Compound, Symmetry, Functional, Result
ScMgGe, "P6_3/mmc, no. 194", SCAN, calculated band gap 0.00 eV
TiPdGe, "F-43m, no. 216", optB88-vdW, directionally averaged hole effective mass (harmonic mean) 0.876 mₑ; VRH shear modulus G 46.57 GPa; Hill-averaged Young's modulus 124.9 GPa; c11 167.3 GPa; c12 112.6 GPa